Ag_Ni in NiAl(110) (Al/Ni-terminated, site depth 0.2 Å)
functional: RPBE on rescaled rev-vdW-DF2 geometries
remark: the same calculation in rev-vdW-DF2 missed its lab check on pure metals
E_f(Ag_Ni) vs. solid Ag and FM bulk Ni: 0.46 eV
segregation energy E_seg with respect to the same type of site at a depth of 4.2 Å (negative if this site is favoured): -1.26 eV

freestanding Hf0.5Zr0.5O2 membrane with (001) faces and 6 cation layers, derived from the tetragonal P42/nmc polymorph, indexed on a 3.6 × 3.6 × 5.2 Å cell, Hf and Zr in alternate planes, with 1 HF taken up on each face per 26 Å² cell
functional: r²SCAN+rVV10
remark: not checked against measurements; the film left that phase as it relaxed, and what it became depends on the search
mean surface M–(μ_2-F) bond distance: 2.11 angstrom
mean Bader charge of 2-coordinate fluorine at the surface: -0.75 e
mean surface M–(μ_2-O) bond distance: 1.99 angstrom
mean Bader charge of 2-coordinate oxygen at the surface: -1.22 e
mean surface M–(μ_3-O) bond distance: 2.14 angstrom
mean Bader charge of 3-coordinate oxygen at the surface: -1.34 e

gas-phase dissociation ZnEt2(NMe3) → ZnEt(NMe3) + C2H5
functional: ωB97M-V//ωB97X-D3(BJ)
remark: not checked against measurements
bond strength (BDE, 0 K): 2.92 eV

Ag (#225), freestanding [110]-oriented nanowire, 1.51 nm in diameter,, 30 atoms per repeat, 300 K, current along the wire
functional: DFT (r2SCAN)
remark: not checked against measurements
Sharvin conductance: 22.4 G₀
Sharvin conductance per unit cross section GSh/A: 0.970 ×10¹⁵ S/m²
ratio of ballistic conductance per cross-sectional area to that of the bulk: 1.07
conductivity normalised by its bulk value at the same constant τ: 0.952

Ru in place of one Rh atom 2.2 Å below the Rh(111) surface
functional: RPBE on rescaled rev-vdW-DF2 geometries
remark: the same calculation in rev-vdW-DF2 missed its lab check on pure metals
reaction energy ΔE for host + Ru(s) → Ru-substituted host + Rh(s): -0.07 eV
segregation energy E_seg with respect to the same type of site at a depth of 4.3 Å (negative if this site is favoured): -0.10 eV

SiN(C(CH3)(NCH3))(CH3) adsorbed on Cu(111)
functional: rev-vdW-DF2
remark: this method missed its lab check
formation energy w.r.t. CH4(g) + NH3(g) + SiH4(g) + H2(g): 3.59 eV

TiSi2 (#70), freestanding [010]-oriented nanowire, 0.95 nm in diameter,, with a the shortest axis and c the longest, 42 atoms per repeat, as Ti14Si28
functional: DFT (r2SCAN)
proportion of bulk bonds up to 3.06 Å long missing from the unrelaxed as-cut structure: 26 %
fraction of undercoordinated atoms in the ideal bulk-cut structure: 71 %

gaseous MoCl4(OiPr)⁻, triplet, anion of: tetrachloro(isopropoxo)molybdenum
functional: ωB97X-D3(BJ)
shortest distance from the central molybdenum atom to a ligand chlorine atom: 2.294 angstrom
longest Mo–Cl distance from the central atom to a ligand: 2.415 angstrom
molybdenum–oxygen distance: 1.845 angstrom
minimum Cl-Mo-Cl angle: 88 degrees
largest ∠Cl–Mo–Cl: 178 degrees
smallest angle between Mo–Cl and Mo–O bonds at the same Mo atom: 90 degrees

AlBrCl2 adsorbed on Al-terminated Al3Ta(110)
functional: rev-vdW-DF2
minimum bond length from adsorbed-species aluminum to surface tantalum: 2.73 angstrom
shortest Al(adsorbate)–Al(surface) bond length: 2.95 angstrom
minimum bond length from adsorbed-species chlorine to surface aluminum: 2.39 angstrom
Al–Br bond distance in the adsorbate: 2.34 angstrom
Al–Cl bond distance in the adsorbate: 2.34 angstrom

tetragonal HfO2 in P42/nmc with Ce on 6.25% of cation sites, dopants filling adjacent cation planes in sequence, normal to c of the polar phase, stress-free, Hf30Ce2O64 cell
functional: DFT (r2SCAN)
remark: the same calculation in r2SCAN+rVV10 missed its lab check
energy referenced to the polar Pca21 structure: 66.6 meV per formula unit

O vacancy near the amorphous HfO2/amorphous InGa3Zn2O8 interface, 1.0 Å into the amorphous HfO2 from interface 1, total charge +1, reaction: H in the O vacancy → the vacancy + H on a nearby anion
functional: r²SCAN + harmonic transition-state theory
remark: one path at one site in one model; the products have a lower arrangement; only H's modes are counted; no tunnelling; not checked against measurements
KIE (kH/kD) of the reverse reaction at 125 °C: 4.6
KIE (kH/kD) of the reverse reaction at 400 °C: 2.6

amorphous Ta2O5 with 4.7 OH/nm², bis(ethylcyclopentadienyl)ruthenium adsorbed on a full inhibitor layer of aniline (bound by aniline + OH* → C6H6N* + H2O; 3.9 per nm²), 1.27 nm² cell
functional: HSE06-D3(BJ)//r²SCAN+rVV10
remark: not checked against measurements; one patch of a glass that a learned potential made; the slab has a lower form
molecular adsorption energy (negative if bound): -0.80 eV

isolated slab of 10 cation layers cleaved from bulk rutile TiO2 (P42/mnm) along the (001) plane, at -2% biaxial strain, bare
functional: r²SCAN+rVV10
remark: not checked against measurements
mean bond length in cation plane 7 from the higher-E_vac surface: 1.925 angstrom
mean bond length in cation plane 8 from the higher-E_vac surface: 1.911 angstrom
mean bond length in cation plane 9 from the higher-E_vac surface: 1.912 angstrom
mean bond length in cation plane 10 from the higher-E_vac surface: 1.814 angstrom

the gas-phase dissociative electron attachment e⁻ + RuH(PF3)4 → Ru(PF3)4 + H⁻
functional: r²SCAN-D4//ωB97X-D3(BJ)
remark: not checked against measurements
thermochemical threshold at 0 K: 2.11 eV

4H-SiC (P63mc), interstitial C next to interstitial N, 4H polytype, charge 0, spin 1/2, about C1 symmetry, nucleus: C with 2 C at 1.43 to 1.50 Å and 1 Si at 1.72 Å, part of the defect and with the most spin
functional: r²SCAN on HSE06 geometries
remark: this charge is never the stable one; in a test radical the isotropic part was over 25% off the all-electron value
A_iso(¹³C): 95.6 MHz
¹³C anisotropic hyperfine parameter b (A∥ = a + 2b): 53.4 MHz

amorphous 2:3:1 indium-gallium-zinc oxide, O atom (neighbours Zn at 1.97 Å (which has 4 O), In at 2.10 Å (5 O), In at 2.29 Å (7 O), In at 2.34 Å (6 O); 2.83 Å from the defect) at interstitial H (charge -1; as H on metal; nearest metals Ga at 1.6 Å, In at 2.2 Å, Ga at 3.0 Å, Zn at 3.0 Å and Ga at 3.3 Å)
functional: LAK on r²SCAN geometries
remark: such values missed their lab check; a learned potential made the glass; usually not the lowest form at this charge; includes a lasting rearrangement of the glass
¹⁷O NMR quadrupolar coupling parameter C_Q: 3.61 MHz
EFG asymmetry parameter η: 0.22

amorphous 1:3:2 indium-gallium-zinc oxide, O atom (bonded to 1 Ga and 2 Zn; 3.27 Å from the defect) at interstitial H (charge -1; as H on metal; nearest metals Zn at 1.6 Å, In at 2.1 Å, Ga at 2.4 Å, Ga at 3.1 Å and Ga at 3.2 Å)
functional: DFT (r2SCAN)
remark: such values missed their lab check; a learned potential made the glass; usually not the lowest form at this charge; includes a lasting rearrangement of the glass
¹⁷O NMR quadrupolar coupling parameter C_Q: 4.40 MHz
EFG asymmetry parameter η: 0.47

amorphous 2:1:1 indium-gallium-zinc oxide, In atom (bonded to 5 O; 3.79 Å from the defect) at an O vacancy holding one H (charge +1; as H on metal; the missing O was bonded to 2 Ga and 1 Zn; nearest metals Ga at 1.8 Å, Zn at 1.9 Å, Ga at 2.6 Å, Ga at 2.7 Å and Ga at 3.7 Å)
functional: DFT (r2SCAN)
remark: not checked against measurements; a learned potential made the glass; without the cell's charged background, about 0.2 eV higher per unit of positive charge; with the core hole its sign may differ
initial-state ΔBE(In 1s) vs. the In mean in the defect-free film: 0.50 eV
defect-induced initial-state shift in the In 1s binding energy of the same atom: 0.05 eV

Sc in place of Al paired with O in place of N at the 180° domain wall on (11-20) in wurtzite AlN, the armchair inversion boundary, charge +1, defect at (0.333, 0.667, 0) and (0.333, 0.667, -0.5) of the non-polar parent's cell, one defect per 107 Å² of wall
functional: HSE06 on r²SCAN+rVV10 geometries
remark: not checked against measurements; uncorrected for its images' field, which can attract the wall
defect binding energy at the domain wall, where positive values favor binding: 0.084 eV
energy difference between the two domains (absolute value): 0.292 eV

amorphous WO3 with 4.1 OH per nm² (a model of tungsten's native oxide), reaction O-H* + HfCl4 → O-HfCl3* + HCl, 1.46 nm² cell, gas at 10 Pa
functional: transition-state theory on r²SCAN+rVV10
remark: this method missed its lab check on sticking probabilities; one patch of a glass that a learned potential made
Arrhenius activation energy at 250 °C, relative to the adsorbed state: 0.36 eV
log10 of the pre-exponential factor for the reaction from the adsorbed state in s⁻¹ at 250 °C: 12.6
log10 of the rate constant from the adsorbed state in s⁻¹ at 250 °C: 9.2
log10(k_−1/s⁻¹) for the reverse step at 250 °C: 11.0
log10 of the reaction probability per surface collision at 250 °C: 0.0

amorphous In-Ga-Zn oxide (In:Ga:Zn = 1:1:2), O atom (neighbours Ga at 1.81 Å (which has 4 O), Zn at 2.04 Å (4 O), In at 2.13 Å (5 O)), defect-free, quenched sample 2, 1 eV broadening, energy scale calibrated to ZnO's measured peak
functional: r²SCAN with a full core hole
remark: such values missed their lab check; a learned potential made the glass
X-ray absorption onset E_onset at the O K edge (0.25 Mb criterion): 531.62 eV
E_centroid (O K-edge XAS, 528–548 eV): 538.37 eV
1st peak energy in O K-XANES (of 3 peaks): 534.1 eV
energy of the 2nd of 3 maxima in the oxygen K-edge X-ray absorption spectrum: 536.6 eV
position of the 3rd of 3 oxygen K-edge X-ray absorption peaks: 544.9 eV

LiMg2Ga (Fm-3m), r2SCAN structure
functional: LAK
G/A (ballistic) across (001): 0.355 ×10¹⁵ S/m²
G/A (ballistic) across (110): 0.358 ×10¹⁵ S/m²
G/A (ballistic) across (111): 0.356 ×10¹⁵ S/m²

gas-phase reaction BMe → B + Me
functional: ωB97M(2)//PBE0-D3(BJ)
remark: not checked against measurements
bond-breaking enthalpy at 298 K: 391.9 kJ mol⁻¹

Si(100)-(2×1):H with one H per dimer atom, reaction BuPO3H2 → O2P(OH)Bu* + H* (by O-H scission, opening one of the surface's Si-Si bonds; BuPO3H2 = butylphosphonic acid), 1.18 nm² cell, gas at 10 Pa
functional: transition-state theory on rev-vdW-DF2//r²SCAN+rVV10
remark: this method missed its lab check on sticking probabilities; a lower path may exist; with estimated vibrations
log10 of the rate constant from the adsorbed state in s⁻¹ at 250 °C: 2.0